Compound, System, Functional, Remark, QCC C_Q for In-115 [MHz]
amorphous In-Zn oxide (In:Zn = 1:2), "In atom (bonded to 4 O; to 5 O without the defect; 2.13 Å from the defect) at an O vacancy (charge 0; the missing O was bonded to 2 In and 1 Zn; nearest metals In at 1.6 Å, Zn at 1.6 Å, In at 2.1 Å, Zn at 2.9 Å and Zn at 3.2 Å)", LAK on r²SCAN geometries, "such values missed their lab check, which had only other elements; a learned potential made the glass", 238